Computed values

Calculations on Cr$_4$MnCaSe$_8$ (space group F-43m, no. 216) ([111] axis strained uniaxially by +1%) with HLE16 yield a largest spin moment on one atom of 4.524 μB.
Calculations on AlMn$_2$LaMg (space group F222, no. 22) with HSE (remark: doubtful: this method may have relaxed the cell to another structure than the given one) yield a largest spin moment on one atom of 4.555 μB.
With r2SCAN+rVV10, we obtain for Tl2MnSnTe4 (space group I-42m) a largest spin moment on one atom of 4.516 μB.
With HSE12s, we obtain for Ge$_2$MnSe$_4$ (space group R-3m, no. 166) (at p = 2 GPa) a largest spin moment on one atom of 4.380 μB.
With r2SCANh, we obtain for OsFrF$_6$ (space group R-3m, no. 166) (under biaxial strain of +2% in the (10-10) plane) a largest spin moment on one atom of 1.709 μB, an energy relative to the unstrained cell of 1.337 meV/atom and a mean in-plane stress, positive in tension of 0.517 GPa.
With LDA+U, we obtain for FeTlB$_2$O$_6$ (space group R-3, no. 148) (remark: not the ground state) a largest spin moment on one atom of 4.295 μB.
With DFT-LDA, we obtain for CdNiC2O6 (space group R-3) (+2% biaxial strain in the (0001) plane) a largest spin moment on one atom of 1.563 μB.
Calculations on OsLiF$_6$ (space group P312, no. 149) with PBEsol+U yield a largest spin moment on one atom of 2.014 μB.
Calculations on VMoS$_2$Se$_2$ (space group P3m1, no. 156) (at p = 3 GPa) with HSE12s yield a largest spin moment on one atom of 1.181 μB.
Calculations on Li2ReBr6 (space group R-3) with GGA-PBEsol (remark: not the ground state) yield a largest spin moment on one atom of 2.539 μB.
With HSE, we obtain for CoAlF5 (space group No. 71) a largest spin moment on one atom of 2.719 μB.
Calculations on SnCu$_2$SiO$_6$ (space group Pmm2, no. 25) (at the lattice parameters of Cu$_2$SnGeO$_6$) with r2SCAN+D3(BJ) yield a largest spin moment on one atom of 0.703 μB.
With HSEsol, we obtain for VLi$_2$I$_3$F (space group Immm, no. 71) a largest spin moment on one atom of 2.320 μB.
Calculations on CsNaMoCl6 (space group P312) (+1.2% biaxial strain in the (0001) plane) with r2SCAN+rVV10 yield a largest spin moment on one atom of 1.522 μB.
With HSE, we obtain for Mn4HgSTe4 (space group R3m) (remark: not the ground state) a largest spin moment on one atom of 4.699 μB.
Calculations on copper metasilicate (space group Pmma, no. 51) with TM (remark: not the ground state) yield a largest spin moment on one atom of 0.679 μB.
With PBEsol+SOC, we obtain for CaMnF6 (space group R-3m) a largest spin moment on one atom of 2.678 μB and a largest orbital moment on one atom, in size of 0.021 μB.
Calculations on stannite-type InMn$_2$CuSe$_4$ (space group I-42m, no. 121) (biaxially strained by -2.25% in the (001) plane, cell otherwise fixed) with r²SCAN yield a largest spin moment on one atom of 4.287 μB, an energy relative to the unstrained cell of 9.783 meV/atom and a mean in-plane stress, positive in tension of -2.956 GPa.
Calculations on MnTe (space group Cmc21) with r²SCAN yield a largest spin moment on one atom of 4.477 μB. In the lab, MnTe (NiAs type, P63/mmc) shows an ordered moment of 5 μB (for Mn).
Calculations on RuScCa$_2$O$_6$ (space group Fm-3m, no. 225) with mBEEF (remark: not the ground state) yield a largest spin moment on one atom of 2.060 μB.
Calculations on K2InCoO4 (space group Cm) with r2SCAN+rVV10 yield a largest spin moment on one atom of 1.720 μB.
With r2SCAN+rVV10, we obtain for TiCaF$_5$ (space group C2/c, no. 15) a largest spin moment on one atom of 0.753 μB.
With PBEsol+SOC, we obtain for CrLi$_2$OF$_5$ (space group Cm, no. 8) a largest spin moment on one atom of 1.037 μB and a largest orbital moment on one atom, in size of 0.015 μB.
Calculations on Mn$_2$SrBa$_2$O$_8$ (space group R-3m, no. 166) (biaxially strained by +1.5% in the (0001) plane, cell otherwise fixed) with GGA-PBEsol yield a largest spin moment on one atom of 1.440 μB, an energy relative to the unstrained cell of 3.398 meV/atom and a mean in-plane stress, positive in tension of 2.380 GPa.